## bare Ni(111), ordered monolayer of the thiol C12H10S (R-SH → RS* + ½ H2, R = biphenyl-4-yl), 4.81 molecules per nm², 2 per cell
optB88-vdW on rev-vdW-DF2 geometries results
remark: not checked against measurements; uncertain by about 0.2 μB
m<sub>spin</sub>(coated FM slab) − m<sub>spin</sub>(uncoated FM slab): -0.4 μB per molecule

## (0001) face of bare cobalt, ordered monolayer of the carboxylic acid C7H5F9O2 (R-COOH → RCOO* + ½ H2, R = 1H,1H,2H,2H-perfluorohexyl), 3.81 molecules per nm², 2 per cell
rev-vdW-DF2 results
remark: not checked against measurements; uncertain by about 0.2 μB
m<sub>spin</sub>(coated FM slab) − m<sub>spin</sub>(uncoated FM slab): -0.1 μB per molecule